{"formula": "N2OSiTi", "sg": "Cc", "xc": "DFT-PBEsol", "average distance from Ti to its 4 nearest neighbors [Å]": 1.884}